- insertion reaction MoI4 + SiH2 → Mo(SiH2I)I3 in the gas phase: ωB97X-D3(BJ) (remark: the bond is only partly broken in the product) Hirshfeld (stockholder) charge of molybdenum in the product 0.26 e, Hirshfeld (stockholder) charge of silicon in the product 0.17 e
- Mo(C6H6)(CO)2 + CH4 → MoH(C6H6)(CH3)(CO)2 (gas phase, oxidative addition): ωB97X-D3(BJ) (remark: the path may end in a higher isomer of the product) Hirshfeld (stockholder) charge of molybdenum in the product 0.30 e
- the gas-phase addition Mo((CH3)3CN)2(N(CH3)2)2 + SiH4 → MoH(SiH3NC(CH3)3)((CH3)3CN)(N(CH3)2)2: ωB97X-D3(BJ) Hirshfeld (stockholder) charge of molybdenum in the product 0.73 e, Hirshfeld (stockholder) charge of silicon in the product 0.22 e